| formula | system | functional | remark | result |
|---|---|---|---|---|
| a-TiO2 with an OH site density of 4.1 sites/nm² | reaction Ru(cymene)(chd) → Ru(cymene)* + chd (Ru(cymene)(chd) = (1,3-cyclohexadiene)(p-cymene)ruthenium), surface cell area 1.46 nm², p = 10 Pa | transition-state theory on HSE06-D3(BJ)//r²SCAN+rVV10 | r2SCAN+rVV10 missed its lab check on sticking probabilities; a higher saddle may lie on the way; a lower path may exist; a spin crossing wasn't calculated; one patch of a glass that a learned potential made; the saddle covers only part of the step | Arrhenius activation energy at 250 °C, relative to the adsorbed state 1.51 eV; log10 of the surface reaction rate constant relative to the adsorbed state, k in s⁻¹, T = 250 °C -0.7; log k_b (base 10, backward reaction, s⁻¹) at 250 °C 8.4; log10 of the reaction probability at 250 °C -6.3 |
| bare Cu(111) surface | reaction HfCp(NMe2)3 → Hf(C5H5)(NMe2)2* + NMe2* (HfCp(NMe2)3 = (cyclopentadienyl)tris(dimethylamido)hafnium) at a full inhibitor layer of butyltrihydroxysilane (bound by Si(nBu)(OH)3 → SiC4H11O3* + ½ H2; 5.4 per nm²), surface cell area 1.48 nm², p = 10 Pa | transition-state theory on r²SCAN+rVV10 | not checked against measurements; a surface atom is drawn up, over an unknown barrier; from a constrained structure, not a true saddle; its electronic state is in doubt; the reference layer relaxed to a lower form; with estimated vibrations | Arrhenius activation energy at 250 °C, relative to the adsorbed state 3.68 eV; log10 of the prefactor of the reaction from the adsorbed state in s⁻¹ at 250 °C 9.8; log10 of the surface reaction rate constant relative to the adsorbed state, k in s⁻¹, T = 250 °C -25.7; log10 of the reaction probability at 250 °C -40.3 |
| bare W(110) | reaction MoO2(acac)2 → C10H13MoO6* + H* (by C-H scission; MoO2(acac)2 = bis(acetylacetonato)dioxomolybdenum) at a full inhibitor layer of butanethiol (bound by BuSH → C4H9S* + ½ H2; 6.1 per nm²), less one molecule per cell,, 1.48 nm² cell, gas at 10 Pa | transition-state theory on optB88-vdW//r²SCAN+rVV10 | not checked against measurements; an unconfirmed saddle; the reference layer relaxed to a lower form; with estimated vibrations | Arrhenius activation energy at 250 °C, relative to the adsorbed state 1.30 eV; log10 of the surface reaction rate constant relative to the adsorbed state, k in s⁻¹, T = 250 °C -3.8; log k_b (base 10, backward reaction, s⁻¹) at 250 °C 8.7; log10 of the reaction probability at 250 °C -12.4 |
| pristine (100) surface of TiN | reaction RuCpEt(CO)2 → Ru(C5H5)(CO)2* + Et* (RuCpEt(CO)2 = dicarbonyl(cyclopentadienyl)(ethyl)ruthenium) at a full inhibitor layer of aniline (bound by aniline → C6H6N* + ½ H2; 4.5 per nm²), less one molecule per cell,, surface cell area 1.78 nm², p = 10 Pa | transition-state theory on rev-vdW-DF2//r²SCAN+rVV10 | not checked against measurements; with estimated vibrations | Arrhenius activation energy at 250 °C, relative to the adsorbed state 1.47 eV; log10 of the surface reaction rate constant relative to the adsorbed state, k in s⁻¹, T = 250 °C 0.7; log k_b (base 10, backward reaction, s⁻¹) at 250 °C 11.2; log10 of the one-way (forward) rate per site in s⁻¹ at 250 °C, with no reverse reaction -8.4 |
| a-SiO2 with an OH site density of 4.1 sites/nm² | reaction O-H* + Mn(iPr-amd)2 → O-Mn(iPr-amd)* + HiPr-amd (Mn(iPr-amd)2 = bis(N,N'-diisopropylacetamidinato)manganese) at a full inhibitor layer of (dimethylamino)trimethylsilane (bound by SiMe3(NMe2) + H* → SiC3H9* + C2H7N; 2.8 per nm²), surface cell area 1.45 nm², p = 10 Pa | transition-state theory on HSE06-D3(BJ)//r²SCAN+rVV10 | not checked against measurements; a higher saddle may lie on the way; one patch of a glass that a learned potential made; the slab has a lower form; with estimated vibrations | Arrhenius activation energy at 250 °C, relative to the adsorbed state 3.20 eV; log10 of the surface reaction rate constant relative to the adsorbed state, k in s⁻¹, T = 250 °C -21.6; log k_b (base 10, backward reaction, s⁻¹) at 250 °C 0.4; log10 of the reaction probability at 250 °C -33.7 |
| amorphous Si3N4 surface with 4.3 F atoms and 4.3 NH groups per nm² | reaction N-H* + Ru(EtCp)2 → N-Ru(EtCp)* + EtCpH (Ru(EtCp)2 = bis(ethylcyclopentadienyl)ruthenium), surface cell area 1.16 nm², p = 10 Pa | transition-state theory on r²SCAN+rVV10 | this method missed its lab check on sticking probabilities; crowded by its periodic images; its edge-sharing tetrahedra may be unusually reactive; one patch of a glass that a learned potential made; the slab has a lower form | Arrhenius activation energy at 250 °C, relative to the adsorbed state 2.42 eV; log10 of the prefactor of the reaction from the adsorbed state in s⁻¹ at 250 °C 12.9; log10 of the surface reaction rate constant relative to the adsorbed state, k in s⁻¹, T = 250 °C -10.4; log10 of the one-way (forward) rate per site in s⁻¹ at 250 °C, with no reverse reaction -16.3 |
| bare Pt(111) surface | reaction C4H10O3P* + H2O → BuPO3H2 + OH* at a full inhibitor layer of butylphosphonic acid (bound by BuPO3H2 → PC4H10O3* + ½ H2; 4.8 per nm²), surface cell area 1.67 nm², p = 10 Pa | transition-state theory on rev-vdW-DF2//r²SCAN+rVV10 | r2SCAN+rVV10 missed its lab check on layers' densities and losses; a higher saddle may lie on the way | Arrhenius activation energy at 250 °C, relative to the adsorbed state 1.41 eV; log10 of the surface reaction rate constant relative to the adsorbed state, k in s⁻¹, T = 250 °C -1.3; log k_b (base 10, backward reaction, s⁻¹) at 250 °C 8.0; log10 of the reaction probability at 250 °C -16.9 |
| amorphous Ta2O5 (4.7 OH per nm²) that has undergone O-H* + MoOCl4 → O-MoOCl3* + HCl | reaction MoOCl3* + H2 → MoHOCl2* + HCl, surface cell area 1.27 nm², p = 10 Pa | transition-state theory on ωB97M-V//r²SCAN+rVV10 | not checked against measurements; a lower path may exist; one patch of a glass that a learned potential made; the precursor's own reaction is doubtful; the slab has a lower form | Arrhenius activation energy at 250 °C, relative to the adsorbed state 1.11 eV; log10 of the surface reaction rate constant relative to the adsorbed state, k in s⁻¹, T = 250 °C -0.3; log k_b (base 10, backward reaction, s⁻¹) at 250 °C 6.2; log10 of the reaction probability at 250 °C -13.2 |